Computed values

transition-state theory with Eckart tunneling on PBE0-D3(BJ)//ωB97X-D3(BJ) gives the gas-phase silylation reaction IrCl(CO)3 + SiH2Cl2 → Ir(SiHCl2)(CO)3 + HCl (remark: not checked against measurements) a log10 k at 100 °C (high-pressure limit, k in cm³ molecule⁻¹ s⁻¹) of -19.8, a log10 k at 200 °C (high-pressure limit, k in cm³ molecule⁻¹ s⁻¹) of -18.8, a log10 k at 300 °C (high-pressure limit, k in cm³ molecule⁻¹ s⁻¹) of -18.0 and a log10 k at 400 °C (high-pressure limit, k in cm³ molecule⁻¹ s⁻¹) of -17.5.

HISS predicts that P on Si's site with added H near the interface of Si3N4 on Si(001) (9.3 Å into the Si from interface 1) (remark: one site in one model; the passivant doesn't stay bonded at the defect; its depth differs with its charge; not checked against measurements) has an E_b vs. free H atom (E_F at Si midgap, positive if bound) of 0.89 eV and an E_bind (isolated H atom reference, E_F = E_CBM(Si), > 0 if bound) of 1.59 eV.

r2SCAN+rVV10 predicts that the etch reaction CuBr(s) + PMe3(g) → CuBr(PMe3)(g) of crystalline CuBr in F-43m has a net reaction energy per atom removed of 0.01 eV.

DFT-r2SCAN predicts that a Sr dopant on a B site in cubic boron arsenide has a number of unpaired spins in charge state +1 of 0.0, a number of unpaired spins in charge state 0 of 1, a number of unpaired spins in charge state -1 of 0.0 and an on-site magnetic moment of Sr in the 0 charge state, integrated over the PAW sphere of 0.03 μB.

DFT-PBEsol predicts that rhodium atoms randomly occupying nickel lattice sites in nickel monoaluminide (NiAl) in Pm-3m (24% of Ni sites, equivalent to 11.8 per 100 total lattice sites) has a N(E_F) of 0.46 states/(eV atom).

r2SCAN+rVV10 predicts that the reaction O-Sb(NMe2)2* + H2S → O-Sb(NMe2)(SH)* + HNMe2 (co-reactant's ligand exchange; following O-H* + Sb(NMe2)3 → O-Sb(NMe2)2* + HNMe2; the grafted Sb is bonded to one O of the surface) on α-cristobalite SiO2(101) with 4.9 single Si-OH groups per nm² (cell cross-section 1.63 nm² parallel to the surface) has a transition-state interatomic distance of the H–N bond made in the reaction of 1.52 Å, a transition-state interatomic distance of the Sb–S bond made in the reaction of 3.21 Å, a R(S-H) in the transition-state geometry, bond broken of 1.50 Å, a R(Sb-N) in the transition-state geometry, bond broken of 2.11 Å and a lower bound on the imaginary frequency of the transition state of 298 1/cm.

DFT-r2SCAN predicts that the complex formed by a Cl dopant on a Te site and an As dopant on a Te site in cubic cadmium telluride (charge state 0) has an atoms-in-molecules (AIM) charge of one cadmium atom 2.0 Å from the defect's center of 0.56 e, an average partial charge from Bader analysis of 2 cadmium atoms 3.5 Å away from the defect center of 0.58 e, an average partial charge from Bader analysis of 2 cadmium atoms 3.6 Å away from the defect center of 0.69 e, an average partial charge from Bader analysis of 2 tellurium atoms 3.8 Å away from the defect center of -0.59 e, a Bader charge on a single Cd atom at 4.9 Å from the defect centre, the lower of 2 distinct values there of 0.57 e and a Bader charge of one Cd atom 4.9 Å from the defect center (higher value of the 2 types at that distance) of 0.69 e.

DFT-r2SCAN gives P on Si's site next to a vacancy of O in HfSiO4 in I41/amd (charge +1) (remark: such values missed their lab check) an initial-state O 1s core-level binding energy shift relative to the pristine crystal for an atom 1.8 Å from the defect center of 0.92 eV, an initial-state O 1s BE shift vs. the perfect crystal (avg. of 2 atoms, 2.1 Å from defect center) of 0.75 eV, an initial-state O 1s BE shift vs. the perfect crystal (avg. of 2 atoms, 2.9 Å from defect center) of 0.36 eV, an initial-state ΔE_B(O 1s) w.r.t. perfect crystal (avg. of 2 atoms at r = 3.0 Å from defect center, lower-valued of 2 site types at this r) of 0.43 eV, an initial-state ΔE_B(O 1s) w.r.t. perfect crystal (one atom at r = 3.0 Å from defect center, higher-valued of 2 site types at this r) of 0.63 eV and an initial-state Si 2p core-level binding energy shift relative to the pristine crystal for an atom 3.3 Å from the defect center of 0.32 eV.